| Crystal | Symmetry | Case | Method | Remark | Result |
|---|---|---|---|---|---|
| hexagonal WVS₂Te₂ | P6̄m2, No. 187 | substitutional In on the vanadium site (In_V), 1-in-4 replacement | rev-vdW-DF2 | - | energy of substitution 2.9 eV |
| MgLa2GeO6 | R-3 | Y substituting for La, 1 in 8 | HSE06 | doubtful: it includes the strain energy of another functional's geometry | energy of substitution 0.3 eV |
| cubic CsLiSeO₄ | F4̄3m, No. 216 | neutral missing Se atom (v_Se), vs. pure elements, 56 atoms/cell | OFR2 | doubtful: it includes the strain energy of another functional's geometry | E_f 9.9 eV |
| wurtzite-stannite copper zinc tin sulfide | - | substitutional Si on the Sn site (Si_Sn), 1-in-4 replacement | HSE06 | - | length of lattice vector a 7.583 angstrom; lattice constant b 6.629 angstrom; cell parameter along the c axis 6.289 angstrom; ⟨d⟩ from the doped site to its 4 NNs 2.159 angstrom; relative variation of the volume per atom -2.351 % |